| Compound | System | Theory | Remark | Result |
|---|---|---|---|---|
| a-SiO2 surface, F surface density 4.1 nm⁻² | etch step (*O)3SiF + Cl2(g) → (*O)2SiClF + *OCl (Cl2 breaking the Si-O back bond), Si site, starting bonds (Å): F 1.56, O 1.61, O 1.62, O 1.63, cell 1.45 nm² | rev-vdW-DF2//r2SCAN+rVV10 | not checked against measurements; one patch of a glass that a learned potential made; one site of one small amorphous model; the surface is metastable, as it has a lower form | adsorption energy of the unreacted molecule (negative = exothermic) -0.30 eV; reaction energy ΔEr from the isolated reactants to the product 0.25 eV; best-site reaction energy, ΔEr, with the separated reactants as the zero of energy 0.07 eV |
| dimerized Si(100)-(2×1) with one terminal Si-Br bond per dimer atom | etch step (*Si)2(*SiBr)SiBr + Cl2(g) → (*Si)2SiBrCl + *SiBrCl (Cl2 breaking the Si-Si dimer bond), periodic slab with a lateral area of 1.18 nm² | HSE06-D3(BJ)//r2SCAN+rVV10 | not checked against measurements | adsorption energy of the pre-reaction complex (negative if exothermic) -0.21 eV; energy of the product state with respect to the non-interacting reactants -0.94 eV |
| dimerized Ge(100)-(2×1) with one terminal Ge-F bond per dimer atom | etch step F2(g) → F (on a further Ge and a further Ge) + F (on the site's neighbour Ge), with the surface's Ge-Ge parted (the first reaction of F2 near the Ge-Ge back bond of (*Ge)2(*GeF)GeF), periodic slab with a lateral area of 1.28 nm² | RPBE//r2SCAN+rVV10 | not checked against measurements | adsorption energy of the pre-reaction complex (negative if exothermic) 0.18 eV; energy of the product state with respect to the non-interacting reactants -4.05 eV |